| formula | theory | adsorption energy of atomic carbon with the structure optimized and evaluated by a machine-learning potential [eV] | ΔE_ads of CH3 (ML potential for both geometry optimisation and energy) [eV] | difference in adsorption energies (C minus CH3) from geometry optimisation with a machine-learned force field [eV] |
|---|---|---|---|---|
| (100) pyrite-type RhTe2 surface | learned potential, on a structure that it relaxed and DFT didn't | 4.56 | 0.60 | 3.96 |